Computed values

[PET-MAD-S 1.6 (machine-learned potential)] Pb5CdSe3S3 (No. 123): c44 = 12.36 GPa, Hill-averaged Poisson ratio = 0.300, polycrystalline longitudinal elastic wave velocity vl = 3.318 km s⁻¹, transverse elastic wave velocity in the polycrystal = 1.773 km s⁻¹, Debye temperature from elastic constants = 196.1 K
[vdW-DF-cx] NaLa2TlTe4 (No. 10) (remark: doubtful): electron effective mass = 0.58 m₀